First-principles data

4H-silicon carbide in No. 186, Va_C-Si_C associate, ground-state configuration in each charge state | DD-r2SCAN (remark: not checked against measurements) | defect relaxation volume for q = 0 12.8 Å³ | slope of the defect formation energy versus biaxial strain in the (001) plane (tensile positive) for charge state 0 -377 meV/% | dE_f/dε for uniaxial stress ∥ [100] (ε > 0 in tension, q = 0, min. over orientations) -221 meV/% | strain derivative of the defect formation energy for uniaxial stress along [100] (tensile strain positive), charge state 0, maximum over defect orientations -9 meV/%
tetragonal germanium dioxide, Ga_Ge-Al_Ge associate, ground-state configuration in each charge state | HSEsol (remark: not checked against measurements) | Ω_rel for q = -1 with E_F at the valence-band maximum 3.0 Å³ | V_rel (q = -1, E_F = CBM) -5.3 Å³
Al3Ni2 in No. 164, point defect Br_i, most stable site, Br replaces Ni and kicks it off its lattice site, Br bonded to 7 Al, displaced Ni off-lattice | r2SCAN meta-GGA (remark: rough, from a coarse k-mesh) | relaxation volume 20.4 Å³
monoclinic hafnium oxide, Ca_Hf-C_O associate, ground-state configuration in each charge state | DD-r2SCAN (remark: not checked against measurements) | Ω_rel for q = -1 with E_F at the valence-band maximum 11.8 Å³ | V_rel (q = -1, E_F = CBM) 10.6 Å³
zinc-blende GaP in F-43m, Cd on Ga's site next to a vacancy of P, in its lowest form at each charge | HSE06 hybrid DFT (remark: not checked against measurements) | Ω_rel for q = -1 with E_F at the valence-band maximum -12.1 Å³ | V_rel (q = -1, E_F = CBM) -8.8 Å³ | biaxial strain coefficient of the defect formation energy ((001) plane, tensile positive), lowest value over all orientations, charge state -1, Fermi energy at the valence-band edge 51 meV/% | upper bound over defect orientations of the formation energy change per unit tensile biaxial strain in the (001) plane, charge -1, Fermi level at VBM 123 meV/% | minimum ∂E_form/∂ε over orientations, uniaxial tension along [110] with lateral relaxation, charge state -1, Fermi level at E_v -16 meV/% | strain coefficient of the formation energy (tension positive) for uniaxial loading along [110] with free lateral relaxation, most positive over orientations, charge -1, Fermi level at E_V 66 meV/%
cubic scandium oxide, Va_Sc-N_O associate, ground-state configuration in each charge state | HSE06 hybrid DFT (remark: not checked against measurements) | Ω_rel for q = +1 with E_F at the valence-band maximum 1.1 Å³ | V_rel (q = +1, E_F = CBM) 2.4 Å³
θ-alumina, Si_Al-Hf_Al associate, ground-state configuration in each charge state | r2SCAN meta-GGA (remark: not checked against measurements) | Ω_rel for q = -2 with E_F at the valence-band maximum 15.6 Å³ | V_rel (q = -2, E_F = CBM) 1.3 Å³ | gradient of formation energy against tensile biaxial strain, (001) plane, charge -2, p-type limit (E_F at VBM) -155 meV/% | dE_f/dε (uniaxial stress ∥ [100], tensile ε > 0, q = -2, E_F = E_VBM) -1 meV/%
zinc telluride (ZnTe) in No. 216, point defect Va_Te, ground-state configuration in each charge state | r2SCAN meta-GGA (remark: not checked against measurements) | defect relaxation volume for q = 0 -14.3 Å³ | lower bound over defect orientations of the formation energy change per unit tensile biaxial strain in the (001) plane, defect charge 0 20 meV/% | maximum dE_f/dε over defect orientations for biaxial tensile strain in the (001) plane, charge state 0 82 meV/% | dE_f/dε for uniaxial stress ∥ [110] (ε > 0 in tension, q = 0, min. over orientations) 3 meV/% | strain derivative of the defect formation energy for uniaxial stress along [110] (tensile strain positive), charge state 0, maximum over defect orientations 78 meV/%
CaF2 in Fm-3m, interstitial Au, in the lowest form on its migration path | DFT (PBEsol) (remark: not checked against measurements) | Ω_rel for q = +1 with E_F at the valence-band maximum 20.8 Å³ | V_rel (q = +1, E_F = CBM) 31.6 Å³
sphalerite zinc selenide, H_i-Va_Se associate, ground-state configuration in each charge state | DD-r2SCAN (remark: not checked against measurements) | Ω_rel for q = -1 with E_F at the valence-band maximum -17.7 Å³ | V_rel (q = -1, E_F = CBM) -28.9 Å³ | biaxial strain coefficient of the defect formation energy ((001) plane, tensile positive), lowest value over all orientations, charge state -1, Fermi energy at the valence-band edge 8 meV/% | upper bound over defect orientations of the formation energy change per unit tensile biaxial strain in the (001) plane, charge -1, Fermi level at VBM 167 meV/% | minimum ∂E_form/∂ε over orientations, uniaxial tension along [110] with lateral relaxation, charge state -1, Fermi level at E_v 4 meV/% | strain coefficient of the formation energy (tension positive) for uniaxial loading along [110] with free lateral relaxation, most positive over orientations, charge -1, Fermi level at E_V 86 meV/%
hexagonal lanthanum oxide, Zr_La-Y_La associate, ground-state configuration in each charge state | r2SCAN meta-GGA (remark: not checked against measurements) | Ω_rel for q = -1 with E_F at the valence-band maximum -7.3 Å³ | V_rel (q = -1, E_F = CBM) -7.6 Å³ | gradient of formation energy against tensile biaxial strain, (001) plane, charge -1, p-type limit (E_F at VBM) 99 meV/% | minimum ∂E_form/∂ε over orientations, uniaxial tension along [100] with lateral relaxation, charge state -1, Fermi level at E_v -42 meV/% | strain coefficient of the formation energy (tension positive) for uniaxial loading along [100] with free lateral relaxation, most positive over orientations, charge -1, Fermi level at E_V 49 meV/%
rhombohedral perovskite lanthanum aluminate, H_i-Sr_La associate, ground-state configuration in each charge state | HSEsol (remark: rough, as the host's stress is far from linear; the pair may not be bound; not checked against measurements) | Ω_rel for q = -2 with E_F at the valence-band maximum 6.6 Å³ | V_rel (q = -2, E_F = CBM) 10.2 Å³ | gradient of formation energy against tensile biaxial strain, (001) plane, charge -2, p-type limit (E_F at VBM) -41 meV/% | minimum ∂E_form/∂ε over orientations, uniaxial tension along [100] with lateral relaxation, charge state -2, Fermi level at E_v -162 meV/% | strain coefficient of the formation energy (tension positive) for uniaxial loading along [100] with free lateral relaxation, most positive over orientations, charge -2, Fermi level at E_V 88 meV/%
cubic yttrium oxide in No. 206, Zr_Y-Si_Y associate, ground-state configuration in each charge state | r2SCAN meta-GGA (remark: not checked against measurements) | Ω_rel for q = -1 with E_F at the valence-band maximum -0.5 Å³ | V_rel (q = -1, E_F = CBM) -4.8 Å³
Ti2CN in No. 141, boron trapped by the nitrogen vacancy, B coordinated to 6 Ti, one C atom shifted from its own site onto the N sublattice | r2SCAN meta-GGA (remark: rough, from a coarse k-mesh) | relaxation volume 3.1 Å³
zinc-blende indium phosphide in No. 216, Sn_In-P_In associate, ground-state configuration in each charge state | DD-r2SCAN (remark: the pair may not be bound) | Ω_rel for q = +2 with E_F at the valence-band maximum -7.1 Å³ | V_rel (q = +2, E_F = CBM) 21.0 Å³ | biaxial strain coefficient of the defect formation energy ((001) plane, tensile positive), lowest value over all orientations, charge state +2, Fermi energy at the valence-band edge 13 meV/% | upper bound over defect orientations of the formation energy change per unit tensile biaxial strain in the (001) plane, charge +2, Fermi level at VBM 36 meV/% | minimum ∂E_form/∂ε over orientations, uniaxial tension along [110] with lateral relaxation, charge state +2, Fermi level at E_v -32 meV/% | strain coefficient of the formation energy (tension positive) for uniaxial loading along [110] with free lateral relaxation, most positive over orientations, charge +2, Fermi level at E_V 47 meV/%
α-quartz silica in No. 154, Sn_Si-C_O associate, ground-state configuration in each charge state | HSE06 hybrid DFT (remark: the spin is unsure; not checked against measurements) | defect relaxation volume for q = 0 22.5 Å³ | slope of the defect formation energy versus biaxial strain in the (001) plane (tensile positive) for charge state 0 -75 meV/% | dE_f/dε for uniaxial stress ∥ [100] (ε > 0 in tension, q = 0, min. over orientations) -82 meV/% | strain derivative of the defect formation energy for uniaxial stress along [100] (tensile strain positive), charge state 0, maximum over defect orientations -5 meV/%
molybdenum disilicide (MoSi2) in No. 139, Va_Mo-B_i associate, in a hole beside the vacant site | r2SCAN meta-GGA | defect relaxation volume (225-site supercell) 4.6 Å³ | shortest defect–Si distance 1.96 angstrom | separation between the B defect and the vacancy center 2.62 angstrom | net atomic charge of the B defect atom from Bader analysis -2.43 e
wurtzite ZnO in P63mc, In on Zn's site next to N on O's site, in its lowest form at each charge | HSEsol (remark: not checked against measurements) | Ω_rel for q = +1 with E_F at the valence-band maximum 9.3 Å³ | V_rel (q = +1, E_F = CBM) 11.6 Å³ | gradient of formation energy against tensile biaxial strain, (001) plane, charge +1, p-type limit (E_F at VBM) -156 meV/% | minimum ∂E_form/∂ε over orientations, uniaxial tension along [100] with lateral relaxation, charge state +1, Fermi level at E_v -48 meV/% | strain coefficient of the formation energy (tension positive) for uniaxial loading along [100] with free lateral relaxation, most positive over orientations, charge +1, Fermi level at E_V -40 meV/%
MoP in P-6m2, O trapped at a vacancy of P, O next to 3 Mo | r2SCAN meta-GGA (remark: rough, from a coarse k-mesh) | relaxation volume -2.6 Å³
hafnium nitride (HfN) in No. 225, migration of the phosphorus interstitial, P on the N site with that atom kicked out in the ground state, at the highest saddle point for 3D diffusion, where P has 2 N and 2 Hf neighbors | r2SCAN meta-GGA (remark: rough, from a coarse k-mesh) | relaxation volume 22.8 Å³
zinc-blende SiGe, point defect W_Si, atomically ordered alloy, global-minimum geometry for each charge state q | DD-r2SCAN (remark: not checked against measurements) | defect relaxation volume for q = 0 7.4 Å³ | slope of the defect formation energy versus biaxial strain in the (001) plane (tensile positive) for charge state 0 -52 meV/% | slope of defect formation energy vs. axial tensile strain, uniaxial stress in the [110] direction, q = 0 -25 meV/%
β-silicon nitride in No. 176, C_Si-C_Si associate, ground-state configuration in each charge state | DD-r2SCAN (remark: not checked against measurements) | Ω_rel for q = -2 with E_F at the valence-band maximum -7.6 Å³ | V_rel (q = -2, E_F = CBM) -12.1 Å³ | gradient of formation energy against tensile biaxial strain, (001) plane, charge -2, p-type limit (E_F at VBM) 374 meV/% | minimum ∂E_form/∂ε over orientations, uniaxial tension along [100] with lateral relaxation, charge state -2, Fermi level at E_v 40 meV/% | strain coefficient of the formation energy (tension positive) for uniaxial loading along [100] with free lateral relaxation, most positive over orientations, charge -2, Fermi level at E_V 234 meV/%
trimolybdenum silicide (Mo3Si) in No. 223, argon trapped by the molybdenum vacancy, 10 Mo and 4 Si around the argon atom | r2SCAN meta-GGA (remark: rough, from a coarse k-mesh) | relaxation volume 6.6 Å³
tantalum (Ta) in No. 229, Va_Ta-O_i associate | r2SCAN meta-GGA | defect relaxation volume (216-site supercell) -4.1 Å³ | shortest defect–Ta distance 2.11 angstrom | separation between the O defect and the vacancy center 1.55 angstrom | net atomic charge of the O defect atom from Bader analysis -1.38 e
diamond cubic Si in Fd-3m, Ga on Si's site next to Te on Si's site, in its lowest form at each charge | HSE06 hybrid DFT | Ω_rel for q = +1 with E_F at the valence-band maximum 16.0 Å³ | V_rel (q = +1, E_F = CBM) 13.2 Å³ | gradient of formation energy against tensile biaxial strain, (001) plane, charge +1, p-type limit (E_F at VBM) -123 meV/% | minimum ∂E_form/∂ε over orientations, uniaxial tension along [110] with lateral relaxation, charge state +1, Fermi level at E_v -60 meV/% | strain coefficient of the formation energy (tension positive) for uniaxial loading along [110] with free lateral relaxation, most positive over orientations, charge +1, Fermi level at E_V -56 meV/%
bixbyite In2O3 in Ia-3, Mg on In's site next to Zr on In's site, in its lowest form at each charge | DD-r2SCAN (remark: not checked against measurements) | Ω_rel for q = +1 with E_F at the valence-band maximum -3.2 Å³ | V_rel (q = +1, E_F = CBM) 2.5 Å³
monoclinic gallium oxide, Ga_i-N_O associate, ground-state configuration in each charge state | DD-r2SCAN (remark: not checked against measurements) | Ω_rel for q = +2 with E_F at the valence-band maximum 16.4 Å³ | V_rel (q = +2, E_F = CBM) 30.8 Å³ | gradient of formation energy against tensile biaxial strain, (001) plane, charge +2, p-type limit (E_F at VBM) -228 meV/% | dE_f/dε (uniaxial stress ∥ [100], tensile ε > 0, q = +2, E_F = E_VBM) -124 meV/%
carbon (C) in No. 227, O_C-Mg_C associate, ground-state configuration in each charge state | DD-r2SCAN (remark: the spin is unsure) | defect relaxation volume for q = 0 12.0 Å³ | lower bound over defect orientations of the formation energy change per unit tensile biaxial strain in the (001) plane, defect charge 0 -695 meV/% | maximum dE_f/dε over defect orientations for biaxial tensile strain in the (001) plane, charge state 0 -494 meV/% | dE_f/dε for uniaxial stress ∥ [110] (ε > 0 in tension, q = 0, min. over orientations) -365 meV/% | strain derivative of the defect formation energy for uniaxial stress along [110] (tensile strain positive), charge state 0, maximum over defect orientations -200 meV/%
rock-salt magnesium oxide, N_O-Li_Mg associate, ground-state configuration in each charge state | r2SCAN meta-GGA (remark: not checked against measurements) | Ω_rel for q = -1 with E_F at the valence-band maximum 3.2 Å³ | V_rel (q = -1, E_F = CBM) -6.6 Å³
TiTaN2 in I41/amd, H migration by the interstitial mechanism, at the highest saddle for diffusion within the (001) plane, H next to 1 N | r2SCAN meta-GGA (remark: the real crystal is probably full of vacancies, unlike this ideal one; rough, from a coarse k-mesh) | relaxation volume 4.9 Å³
cubic boron arsenide in No. 216, point defect Br_i, most stable configuration on the diffusion path | HSE06 hybrid DFT (remark: a rival form or path lies close; not checked against measurements) | Ω_rel for q = -1 with E_F at the valence-band maximum 27.2 Å³ | V_rel (q = -1, E_F = CBM) 28.3 Å³
m-zirconia, Ta_Zr-Cl_O associate, ground-state configuration in each charge state | r2SCAN meta-GGA (remark: not checked against measurements) | defect relaxation volume for q = 0 2.1 Å³